r2SCAN+U predicts that the (100) surface of CaMoO3 (P21/c) (ending in O over Mo and O, from the bulk band edges) has an ionization potential of 4.23 eV.
r2SCAN with HSE06 band edges predicts that a barium-on-cesium substitution in tetragonal CdCsH5Rb2 (I4/mcm) has a ZPL (h⁺ capture at q = 0) of 3.44 eV, a structural relaxation energy after a defect of charge 0 captures a hole of 0.44 eV, an average phonon energy for hole capture in charge state 0 of 59 meV, a classical activation energy for non-radiative capture of a hole by the defect with charge 0 of 5.07 eV, an E_em (radiative h⁺ capture, initial charge 0) of 3.00 eV and a 300 K emission peak width (FWHM) for capture of a VBM hole by the 0 charge state of 0.42 eV.
r2SCAN+rVV10 with HSE06 band edges gives Al on Mg's site in MgCdTe2 (I-42d) a (+/0) thermodynamic transition level above the valence band edge of 2.42 eV and a (+/0) thermodynamic transition level below the conduction band edge of 0.03 eV.
r2SCAN+rVV10 predicts that the (011) face of triclinic C9H9ClCuN5 (P-1) (outermost layer H, subsurface H and CH) has a surface energy γ of 0.13 J/m^2.
DFT-HSE06 gives S vacancy in Li2CdSiS4 (Pmn21) (site 4b at 0.22 0.83 0.88) (remark: further charges may be stable) a (2+/+) thermodynamic transition level above the valence band edge of 1.69 eV, a (2+/+) thermodynamic transition level below the conduction band edge of 2.17 eV, a (+/0) thermodynamic transition level above the valence band edge of 1.73 eV, a (+/0) thermodynamic transition level below the conduction band edge of 2.14 eV, a (0/-) thermodynamic transition level above the valence band edge of 3.59 eV and a (0/-) thermodynamic transition level below the conduction band edge of 0.28 eV.
r2SCAN+rVV10 gives the (110) surface of anti-Ruddlesden-Popper Ca4Sb2O (I4/mmm) (ending in half a plane of Ca over Ca2Sb2O, from the bulk band edges) an ionization potential of 2.66 eV.
DFT-r2SCAN gives a neutral scandium vacancy in orthorhombic SSbSc2 (Pnma) (4c site (0.16, 0.25, 0.24), under Sc-rich conditions) a formation energy before relaxation of 2.36 eV and a change in net magnetic moment of 0.0 μB.
r2SCAN with HSE06 band edges gives Mg on Y's site in scheelite-type YVO4 (I41/a) (remark: further charges may be stable) a 0–0 transition energy for electron capture starting from charge state 0 of 3.65 eV, a lattice reorganization energy λ (e⁻ capture, initial q = 0) of 0.97 eV, an average vibrational quantum for electron capture by a centre of charge 0 of 70 meV, a lower bound to the Huang-Rhys S factor for electron capture at a centre in charge state 0 of 13.8, a classical nonradiative multiphonon (NMP) barrier for electron capture in charge state 0 of 1.85 eV and a luminescence band maximum for radiative capture of an electron by the defect with charge 0 of 2.68 eV.
DFT-HSE06 predicts that a boron-on-silicon substitution adjacent to a silicon-on-hafnium antisite in hafnon (hafnium silicate) (remark: the host may rearrange around B_Si–Si_Hf(+2); another spin is within 0.1 eV) has a μ_spin(q = +2) of 3 μB.
r2SCAN with HSE06 band edges predicts that a native titanium interstitial in layered perovskite strontium orthotitanate (remark: further charges may be stable) has a (4+/3+) thermodynamic transition level above the valence band edge of 3.46 eV and a (4+/3+) thermodynamic transition level below the conduction band edge of 0.06 eV.
PBE0 predicts that an oxygen vacancy adjacent to hydrogen in an interstitial position in θ-alumina (remark: the atom fills the vacancy) has a (3+/+) thermodynamic transition level above the valence band edge of 2.30 eV and a (+/-) thermodynamic transition level above the valence band edge of 5.80 eV.
DFT-HSE06 predicts that the (001) face of orthorhombic CaNi2O5 (Pmmn) (outermost layer 2 O, subsurface Ca and O, from the bulk band edges) has an electron affinity χ of 5.80 eV.